DFT results

[r²SCAN on r²SCAN+rVV10 geometries] freestanding (001)-oriented monoclinic HfO2 (P21/c) thin film with a thickness of 6 cation layers, 2×1 cell, bare, doped with 1 La for Hf and 1 interstitial H per 53 Å² cell, dopants in the outermost cation layer (remark: not checked against measurements): energy to dissolve hexagonal La2O3 along with H2O in the host and precipitate monoclinic HfO2 = -2.445 eV per La, dopant-induced shift in the vacuum-level step ΔE_vac (dopant side minus far side) = -1.10 eV
[one-shot HSE06 on r²SCAN+rVV10 orbitals and geometries] vacuum-separated ZrO2 (101) slab containing 6 cation planes and constructed from the tetragonal structure (space group P42/nmc), indexed on a 3.6 × 3.6 × 5.2 Å cell, bare, doped with 1 La for Zr and 1 interstitial H per 45 Å² cell, dopants in the middle layers (remark: not checked against measurements): energy to dissolve hexagonal La2O3 along with H2O in the host and precipitate monoclinic ZrO2 = 0.276 eV per La